1. an extra W atom in borosilicate glass with four B to 15 Si, charge 0, mean over cells: r2SCAN (remark: the glass is a bond-switching model; a saddle is unconfirmed) Bader charge of W (at the transition state of migration) 0.74 e, net spin moment (at the transition state of migration) 1 μB, distance from W to its nearest atom (at the transition state of migration) 1.98 Å, strain energy of the glass (at the transition state of migration) 8.07 eV